Computed values

crystal  space group  functional  remark  result
Ga2Te2Se  Cc  r2SCAN and r2SCAN+rVV10  signs depend on the cell's orientation  ionic Pockels tensor component r33^ion 2.86 pm/V; ionic Pockels tensor component r13^ion -1.80 pm/V; ionic Pockels tensor component r11^ion 1.11 pm/V; ionic Pockels tensor component r51^ion -0.41 pm/V; ionic Pockels tensor component r23^ion -0.63 pm/V; ionic Pockels tensor component r42^ion 0.00 pm/V
gallium arsenate  C222_1  DFT (r2SCAN)  signs depend on the cell's orientation  ionic Pockels tensor component r63^ion 0.21 pm/V; ionic Pockels tensor component r52^ion 0.14 pm/V; ionic Pockels tensor component r41^ion -0.45 pm/V
CuGaGeTe4  I-4  r2SCAN and r2SCAN+rVV10  signs depend on the cell's orientation  ionic Pockels tensor component r41^ion 0.43 pm/V; ionic Pockels tensor component r63^ion 0.27 pm/V; ionic Pockels tensor component r51^ion 1.19 pm/V; ionic Pockels tensor component r13^ion 0.11 pm/V
Bi3W2SbO12  P1  DFT (r2SCAN)  signs depend on the cell's orientation  ionic Pockels tensor component r22^ion -12.8 pm/V; ionic Pockels tensor component r12^ion -11.0 pm/V; ionic Pockels tensor component r43^ion -9.24 pm/V; ionic Pockels tensor component r32^ion -8.96 pm/V; ionic Pockels tensor component r61^ion -8.68 pm/V; ionic Pockels tensor component r33^ion 5.31 pm/V
GaSbO4  I41md  DFT (r2SCAN)  signs depend on the cell's orientation  ionic Pockels tensor component r33^ion 0.40 pm/V; ionic Pockels tensor component r13^ion 0.41 pm/V; ionic Pockels tensor component r51^ion -0.08 pm/V
Ba2SiSe5  Cm  r2SCAN and r2SCAN+rVV10  signs depend on the cell's orientation  ionic Pockels tensor component r33^ion -5.05 pm/V; ionic Pockels tensor component r11^ion 2.51 pm/V; ionic Pockels tensor component r21^ion 1.18 pm/V; ionic Pockels tensor component r62^ion 0.91 pm/V; ionic Pockels tensor component r13^ion 1.10 pm/V; ionic Pockels tensor component r42^ion -2.15 pm/V
In7S10  R32  r2SCAN and r2SCAN+rVV10  signs depend on the cell's orientation  ionic Pockels tensor component r41^ion -1.38 pm/V; ionic Pockels tensor component r11^ion 0.21 pm/V
cadmium sulfide  P6_3mc  r2SCAN and r2SCAN+rVV10  signs depend on the cell's orientation  ionic Pockels tensor component r33^ion -1.33 pm/V; ionic Pockels tensor component r13^ion 0.67 pm/V; ionic Pockels tensor component r51^ion 0.63 pm/V
Rb2LiPO4  Cmc21  DFT (r2SCAN)  signs depend on the cell's orientation  ionic Pockels tensor component r33^ion 0.88 pm/V; ionic Pockels tensor component r51^ion -0.76 pm/V; ionic Pockels tensor component r13^ion -0.75 pm/V; ionic Pockels tensor component r42^ion 0.15 pm/V; ionic Pockels tensor component r23^ion -0.04 pm/V
CaNb2F12  C2  r2SCAN and r2SCAN+rVV10  signs depend on the cell's orientation  ionic Pockels tensor component r61^ion -0.51 pm/V; ionic Pockels tensor component r22^ion 0.28 pm/V; ionic Pockels tensor component r12^ion -0.22 pm/V; ionic Pockels tensor component r41^ion 0.16 pm/V; ionic Pockels tensor component r52^ion -0.15 pm/V; ionic Pockels tensor component r32^ion -0.08 pm/V
lanthanum dititanate  P2_1  DFT (r2SCAN)  signs depend on the cell's orientation  ionic Pockels tensor component r22^ion -19.6 pm/V; ionic Pockels tensor component r61^ion -14.1 pm/V; ionic Pockels tensor component r12^ion -5.39 pm/V; ionic Pockels tensor component r32^ion -2.28 pm/V; ionic Pockels tensor component r52^ion -0.66 pm/V; ionic Pockels tensor component r63^ion -0.61 pm/V
gallium niobate  Pnc2  DFT (r2SCAN)  signs depend on the cell's orientation  ionic Pockels tensor component r33^ion 4.60 pm/V; ionic Pockels tensor component r42^ion 3.03 pm/V; ionic Pockels tensor component r51^ion 2.74 pm/V; ionic Pockels tensor component r23^ion 1.91 pm/V; ionic Pockels tensor component r13^ion 1.80 pm/V
Rb3BiO3  P2_13  DFT (r2SCAN)  signs depend on the cell's orientation  ionic Pockels tensor component r41^ion -0.13 pm/V
Ba3Sn2  P43212  DFT (r2SCAN)  signs depend on the cell's orientation  ionic Pockels tensor component r41^ion -0.73 pm/V
BCBF  Cm  DFT (r2SCAN)  signs depend on the cell's orientation  ionic Pockels tensor component r23^ion 2.14 pm/V; ionic Pockels tensor component r13^ion -0.93 pm/V; ionic Pockels tensor component r51^ion -0.72 pm/V; ionic Pockels tensor component r33^ion 0.67 pm/V; ionic Pockels tensor component r31^ion 0.51 pm/V; ionic Pockels tensor component r62^ion 0.50 pm/V
NaGe3P3  Pmc21  DFT (r2SCAN)  signs depend on the cell's orientation  ionic Pockels tensor component r33^ion 0.49 pm/V; ionic Pockels tensor component r13^ion 0.50 pm/V; ionic Pockels tensor component r42^ion 0.05 pm/V; ionic Pockels tensor component r51^ion 0.19 pm/V; ionic Pockels tensor component r23^ion 0.70 pm/V
Y2Ti2O7  Cmc21  DFT (r2SCAN)  signs depend on the cell's orientation  ionic Pockels tensor component r33^ion -8.08 pm/V; ionic Pockels tensor component r51^ion -5.64 pm/V; ionic Pockels tensor component r13^ion -5.19 pm/V; ionic Pockels tensor component r42^ion 4.76 pm/V; ionic Pockels tensor component r23^ion -1.58 pm/V
MgS  F-43m  DFT (r2SCAN)  signs depend on the cell's orientation  ionic Pockels tensor component r41^ion 0.69 pm/V
MgZrRhAl  F-43m  DFT (r2SCAN)  signs depend on the cell's orientation  ionic Pockels tensor component r41^ion -0.66 pm/V
wurtzite-stannite Cu2CdGeS4  Pmn21  DFT (r2SCAN)  signs depend on the cell's orientation  ionic Pockels tensor component r33^ion -0.89 pm/V; ionic Pockels tensor component r23^ion 1.12 pm/V; ionic Pockels tensor component r42^ion 0.53 pm/V; ionic Pockels tensor component r51^ion 0.57 pm/V; ionic Pockels tensor component r13^ion 0.30 pm/V
C2H6KN4O4P  Fdd2  r2SCAN and r2SCAN+rVV10  signs depend on the cell's orientation  ionic Pockels tensor component r42^ion 0.86 pm/V; ionic Pockels tensor component r13^ion -0.88 pm/V; ionic Pockels tensor component r51^ion -0.67 pm/V; ionic Pockels tensor component r23^ion 0.13 pm/V; ionic Pockels tensor component r33^ion -0.03 pm/V
Sn2IF3  C222_1  DFT (r2SCAN)  signs depend on the cell's orientation  ionic Pockels tensor component r41^ion -2.89 pm/V; ionic Pockels tensor component r52^ion -0.80 pm/V; ionic Pockels tensor component r63^ion 0.09 pm/V
Mg2GaSbN4  Pmn2_1  DFT (r2SCAN)  signs depend on the cell's orientation  ionic Pockels tensor component r33^ion -1.56 pm/V; ionic Pockels tensor component r13^ion 0.78 pm/V; ionic Pockels tensor component r23^ion 0.99 pm/V; ionic Pockels tensor component r51^ion 0.60 pm/V; ionic Pockels tensor component r42^ion 0.52 pm/V
BaCa2SbAs  P4mm  r2SCAN and r2SCAN+rVV10  signs depend on the cell's orientation  ionic Pockels tensor component r51^ion -3.81 pm/V; ionic Pockels tensor component r13^ion -2.75 pm/V; ionic Pockels tensor component r33^ion 2.32 pm/V
β-LiAsSe2  -  DFT (r2SCAN)  signs depend on the cell's orientation  ionic Pockels tensor component r33^ion -7.99 pm/V; ionic Pockels tensor component r23^ion 7.65 pm/V; ionic Pockels tensor component r31^ion 4.24 pm/V; ionic Pockels tensor component r51^ion -3.05 pm/V; ionic Pockels tensor component r53^ion 3.71 pm/V; ionic Pockels tensor component r13^ion -1.47 pm/V
La2NTeF  I-4m2  DFT (r2SCAN)  signs depend on the cell's orientation  ionic Pockels tensor component r51^ion -10.9 pm/V; ionic Pockels tensor component r13^ion -1.00 pm/V
Y4C3  I-43d  DFT (r2SCAN)  signs depend on the cell's orientation  ionic Pockels tensor component r41^ion -5.21 pm/V
calcium hexafluoroarsenate  I-42d  DFT (r2SCAN)  signs depend on the cell's orientation  ionic Pockels tensor component r41^ion 0.42 pm/V; ionic Pockels tensor component r63^ion -0.09 pm/V
La2GeMoO8  I-4  DFT (r2SCAN)  signs depend on the cell's orientation  ionic Pockels tensor component r41^ion -2.80 pm/V; ionic Pockels tensor component r63^ion -2.20 pm/V; ionic Pockels tensor component r51^ion -0.53 pm/V; ionic Pockels tensor component r13^ion -0.30 pm/V
Ag2CdGeS4  I-42m  DFT (r2SCAN)  signs depend on the cell's orientation  ionic Pockels tensor component r41^ion 1.95 pm/V; ionic Pockels tensor component r63^ion 1.22 pm/V
GeSi7O16  P3_121  DFT (r2SCAN)  signs depend on the cell's orientation  ionic Pockels tensor component r11^ion -0.06 pm/V; ionic Pockels tensor component r41^ion -0.11 pm/V
Hf3GeO8  P-43m  DFT (r2SCAN)  signs depend on the cell's orientation  ionic Pockels tensor component r41^ion 0.98 pm/V